We ran r2SCAN on the (1 0 5) face of WBe₈Ge₇As₁₆ (I4̄) and found that its specific surface energy is 0.92 J/m².